Task: estimate the GGA-PBEsol result for tetragonal Mg2Sc2N2SO [I4/mmm].
Answer: transverse sound velocity v_t of the polycrystalline aggregate 5.419 km s⁻¹ and Debye temperature from elastic constants 774.5 K

Task: estimate the GGA-PBEsol result for Zn2HfO4 [Pbam].
Answer: transverse sound velocity v_t of the polycrystalline aggregate 2.804 km s⁻¹ and Debye temperature from elastic constants 413.8 K